Simulation summary

According to r²SCAN, Mo2 Ni1 Pt1 (space group I4/mmm) has a phonon-limited in-plane resistivity ρab at 300 K of 21.91 micro-ohm cm, a phonon contribution to the c-axis resistivity at 300 K of 23.09 micro-ohm cm, an electron-phonon coupling parameter of 0.569 and an electronic MFP λe (T = 300 K) of 4.654 nm. At the r²SCAN level, Pd1 Sc1 Si1 (space group P-62m) shows a phonon-limited in-plane resistivity ρab at 300 K of 52.85 micro-ohm cm, a phonon contribution to the c-axis resistivity at 300 K of 22.37 micro-ohm cm, an electron-phonon coupling parameter of 0.463 and an electronic MFP λe (T = 300 K) of 4.413 nm. According to r²SCAN, Al8 Ir2 Rh1 Ti1 (space group P4/mmm) has a phonon-limited in-plane resistivity ρab at 300 K of 69.61 micro-ohm cm, a phonon contribution to the c-axis resistivity at 300 K of 64.34 micro-ohm cm, an electron-phonon coupling parameter of 0.533 and an electronic MFP λe (T = 300 K) of 5.534 nm. According to r²SCAN, ScPtNiGa (space group P-6m2) has a phonon-limited in-plane resistivity ρab at 300 K of 23.93 micro-ohm cm, a phonon contribution to the c-axis resistivity at 300 K of 48.12 micro-ohm cm, an electron-phonon coupling parameter of 0.528 and an electronic MFP λe (T = 300 K) of 4.545 nm. At the r²SCAN level, Ge1 La1 Rh1 (space group P4/nmm) (remark: doubtful) shows a phonon-limited in-plane resistivity ρab at 300 K of 69.09 micro-ohm cm, a phonon contribution to the c-axis resistivity at 300 K of 89.73 micro-ohm cm, an electron-phonon coupling parameter of 0.296 and an electronic MFP λe (T = 300 K) of 6.527 nm. At the r²SCAN level, Ag2 C1 V2 (space group R-3m) shows a phonon-limited in-plane resistivity ρab at 300 K of 34.82 micro-ohm cm, a phonon contribution to the c-axis resistivity at 300 K of 62.88 micro-ohm cm and an electronic MFP λe (T = 300 K) of 3.713 nm. According to r²SCAN, Cd1 Pt3 (space group P-6m2) has a phonon-limited in-plane resistivity ρab at 300 K of 14.72 micro-ohm cm, a phonon contribution to the c-axis resistivity at 300 K of 24.73 micro-ohm cm, an electron-phonon coupling parameter of 0.589 and an electronic MFP λe (T = 300 K) of 5.353 nm. According to r²SCAN, Ir1 Ti3 Zr2 (space group R-3m) has a phonon-limited in-plane resistivity ρab at 300 K of 62.52 micro-ohm cm, a phonon contribution to the c-axis resistivity at 300 K of 50.22 micro-ohm cm, an electron-phonon coupling parameter of 0.463 and an electronic MFP λe (T = 300 K) of 2.745 nm. At the r²SCAN level, ScCu2Ga4 (space group R-3m) (on the lattice of ScIr2Ga4) shows a phonon-limited in-plane resistivity ρab at 300 K of 20.94 micro-ohm cm, a phonon contribution to the c-axis resistivity at 300 K of 26.88 micro-ohm cm, an electron-phonon coupling parameter of 0.468 and an electronic MFP λe (T = 300 K) of 6.780 nm. At the PBEsol level, In1 P1 Pt5 (space group P4/mmm) (at the lattice parameters of Pt5AlP) shows a phonon-limited in-plane resistivity ρab at 300 K of 15.32 micro-ohm cm, a phonon contribution to the c-axis resistivity at 300 K of 10.25 micro-ohm cm, an electron-phonon coupling parameter of 0.133 and an electronic MFP λe (T = 300 K) of 29.34 nm. At the r²SCAN level, As1 Cu1 La1 (space group P-6m2) shows a phonon-limited in-plane resistivity ρab at 300 K of 80.72 micro-ohm cm, a phonon contribution to the c-axis resistivity at 300 K of 138.7 micro-ohm cm, an electron-phonon coupling parameter of 0.845 and an electronic MFP λe (T = 300 K) of 2.224 nm. At the r²SCAN level, Pd1 V1 (space group P4/mmm) shows a phonon-limited in-plane resistivity ρab at 300 K of 20.36 micro-ohm cm, a phonon contribution to the c-axis resistivity at 300 K of 14.43 micro-ohm cm, an electron-phonon coupling parameter of 0.471 and an electronic MFP λe (T = 300 K) of 4.817 nm. According to r²SCAN, Ta5WN6 (space group P-6) has a phonon-limited in-plane resistivity ρab at 300 K of 43.94 micro-ohm cm, a phonon contribution to the c-axis resistivity at 300 K of 50.90 micro-ohm cm, an electron-phonon coupling parameter of 0.474 and an electronic MFP λe (T = 300 K) of 4.999 nm. At the r²SCAN level, Ca1 P1 Pt1 (space group P63/mmc) shows a phonon-limited in-plane resistivity ρab at 300 K of 18.95 micro-ohm cm, a phonon contribution to the c-axis resistivity at 300 K of 229.4 micro-ohm cm, an electron-phonon coupling parameter of 0.635 and an electronic MFP λe (T = 300 K) of 5.215 nm. At the r²SCAN level, Ir2 Rh1 (space group P-3m1) shows a phonon-limited in-plane resistivity ρab at 300 K of 5.077 micro-ohm cm, a phonon contribution to the c-axis resistivity at 300 K of 5.607 micro-ohm cm, an electron-phonon coupling parameter of 0.395 and an electronic MFP λe (T = 300 K) of 8.332 nm. According to r²SCAN, Au1 Ca1 Cu1 La1 (space group P3m1) (at the lattice parameters of CaLaIrCu) has a phonon-limited in-plane resistivity ρab at 300 K of 63.81 micro-ohm cm, a phonon contribution to the c-axis resistivity at 300 K of 72.51 micro-ohm cm, an electron-phonon coupling parameter of 0.688 and an electronic MFP λe (T = 300 K) of 2.569 nm. According to PBEsol, As1 Sc2 Te1 (space group R-3m) has a phonon-limited in-plane resistivity ρab at 300 K of 18.15 micro-ohm cm, a phonon contribution to the c-axis resistivity at 300 K of 42.27 micro-ohm cm, an electron-phonon coupling parameter of 0.247 and an electronic MFP λe (T = 300 K) of 8.085 nm. At the PBEsol level, Ca1 Lu2 Ru1 (space group P4/mmm) (at the lattice parameters of CaY2Ru) shows a phonon-limited in-plane resistivity ρab at 300 K of 14.66 micro-ohm cm, a phonon contribution to the c-axis resistivity at 300 K of 9.146 micro-ohm cm, an electron-phonon coupling parameter of 0.109 and an electronic MFP λe (T = 300 K) of 19.55 nm. According to r²SCAN, Ni2 Pd1 Pt1 Si2 (space group P4mm) (under uniaxial strain of +1.6% in the [001] direction, other dimensions fixed) has a phonon-limited in-plane resistivity ρab at 300 K of 11.71 micro-ohm cm, a phonon contribution to the c-axis resistivity at 300 K of 15.16 micro-ohm cm, an electron-phonon coupling parameter of 0.137 and an electronic MFP λe (T = 300 K) of 22.99 nm. At the r²SCAN level, Ta2CuAl5 (space group P4/mmm) (on the lattice of Mo2CuAl5) shows a phonon-limited in-plane resistivity ρab at 300 K of 71.67 micro-ohm cm, a phonon contribution to the c-axis resistivity at 300 K of 43.97 micro-ohm cm, an electron-phonon coupling parameter of 0.483 and an electronic MFP λe (T = 300 K) of 3.146 nm. At the r²SCAN level, Ir1 Ru1 Sc2 (space group P4/mmm) shows a phonon-limited in-plane resistivity ρab at 300 K of 4.086 micro-ohm cm, a phonon contribution to the c-axis resistivity at 300 K of 3.696 micro-ohm cm, an electron-phonon coupling parameter of 0.142 and an electronic MFP λe (T = 300 K) of 27.54 nm. According to PBEsol, Ag1 Al2 Ni1 Ru1 (space group I4mm) ((001)-plane biaxial strain: +1.5%) has a phonon-limited in-plane resistivity ρab at 300 K of 10.66 micro-ohm cm, a phonon contribution to the c-axis resistivity at 300 K of 14.05 micro-ohm cm, an electron-phonon coupling parameter of 0.224 and an electronic MFP λe (T = 300 K) of 10.97 nm. At the r²SCAN level, Al1 Cu2 Rh1 (space group P4/mmm) shows a phonon-limited in-plane resistivity ρab at 300 K of 8.298 micro-ohm cm, a phonon contribution to the c-axis resistivity at 300 K of 21.37 micro-ohm cm, an electron-phonon coupling parameter of 0.292 and an electronic MFP λe (T = 300 K) of 14.95 nm. According to r²SCAN, Ag6 Al1 Cd1 (space group P4/mmm) has a phonon-limited in-plane resistivity ρab at 300 K of 6.154 micro-ohm cm, a phonon contribution to the c-axis resistivity at 300 K of 5.303 micro-ohm cm, an electron-phonon coupling parameter of 0.313 and an electronic MFP λe (T = 300 K) of 17.74 nm.